{"compound": "gaseous Ge(OH)(OiPr)", "system": "name: hydroxo(isopropoxo)germanium", "method": "binary-encounter-Bethe (BEB) theory on Hartree-Fock orbitals with an ωB97M-V threshold", "remark": "this method missed its lab check", "peak electron-impact total ionization cross section (TICS) [Å²]": 13.9}
{"compound": "Ge(111) with a monolayer of H (one on each outermost Ge atom)", "system": "etch step (*Ge)2GeF2 + HCl(g) → (*Ge)GeClF2 + *GeH (HCl breaking the Ge-Ge back bond; once the site has reacted with 1 HF), computational cell spanning 1.25 nm² in the surface plane", "method": "transition-state theory on HSE06-D3(BJ)//r2SCAN+rVV10", "remark": "r2SCAN+rVV10 missed its lab check on barriers", "log10 reaction rate (s⁻¹ per free site, from gas, 1 Torr, 25 °C)": -21.1, "log10 reaction rate (s⁻¹ per free site, from gas, 1 Torr, 250 °C)": -10.8, "log10 reaction rate (s⁻¹ per free site, from gas, 1 Torr, 600 °C)": -5.2, "log₁₀[k(25 °C)/s⁻¹] for reaction from the adsorbed complex": -16.4, "log₁₀[k(250 °C)/s⁻¹] for reaction from the adsorbed complex": -4.2, "log₁₀[k(600 °C)/s⁻¹] for reaction from the adsorbed complex": 2.4}
{"compound": "monoclinic ZrO2", "space_group": "P21/c", "system": "C on O's site next to Ti on Zr's site, charge +1, spin 1/2, on the O site with 3 Zr at a mean 2.09 Å, about C1 symmetry, nucleus: Zr with 6 O at 2.04 to 2.28 Å and 1 C at 2.69 Å, 2.69 Å from the atom with the most spin", "method": "DD-PBE0 on HSE06 geometries", "remark": "this charge is never the stable one", "net spin within the atom's Voronoi cell [electrons]": 0.019}
{"compound": "monoclinic HfO2", "space_group": "P21/c", "system": "Al on Hf's site next to Sc on Hf's site, charge -1, spin 1/2, about C1 symmetry, nucleus: O with 3 Hf at 2.10 to 2.14 Å and 1 O at 2.16 Å, 2.16 Å from the atom with the most spin", "method": "DFT-HSE06", "remark": "this charge is never the stable one", "¹⁷O Fermi contact term [MHz]": -72.0, "¹⁷O anisotropic HFCC A_aniso (A∥ = A_iso + 2A_aniso) [MHz]": -59.2, "nuclear quadrupole coupling constant of ¹⁷O [MHz]": -4.59, "nuclear quadrupole coupling asymmetry η": 0.33, "net spin within the atom's Voronoi cell [electrons]": 0.353, "PAW-sphere s spin population of the atom [electrons]": 0.011}